Computed values

formula	symmetry	system	theory	defect's formation energy in mid-gap, under the growth that favours it [eV]
ZrOSe	P213	Ti on Zr's site	the study of a defect (r2SCAN, against HSE06's band edges)	0.91